First-principles data

LiGaZrCl6 (P-31c) by r2SCAN+rVV10 shifted to the HSE06 gap => onset of direct absorption at 1 per μm 3.31 eV, calculated onset above band gap 0.35 eV, onset of direct absorption at 10 per μm 3.44 eV, direct absorption at 589 nm 0.00 per μm, efficiency of an ideal solar cell 0.5 μm thick by direct absorption 2.1 %
Tl2VF6 (C2/m) by r2SCAN+U => electrons per atom (filled shells, F 2p) 5.5, band centre from the valence band top (filled shells, F 2p) -4.13 eV
Ba2PdO2F2 (I4/mmm) by r²SCAN => bulk over shear modulus 2.27, longitudinal sound speed 4.81 km/s, transverse sound speed 2.53 km/s, mean sound speed 2.83 km/s, Debye temperature 326 K, minimum lattice thermal conductivity 0.82 W/(m K)
C6H14CuO8 (P21/c) by r2SCAN+rVV10 => electron density of states mass 3.4 m_e, effective density of conduction states at 300 K 1.6e+20 per cm³, distance to the next conduction band of its spin 0.00 eV, distance to the conduction bottom of the other spin 2.97 eV, hole density of states mass 18 m_e, effective density of valence states at 300 K 1.9e+21 per cm³